Computed values

Crystal	Space group	Case	Functional	Work function [eV]
tetragonal VCo$_{4}$Al$_{5}$(101) surface	P4/mmm	11.0 Å slab	DFT (PBEsol)	4.21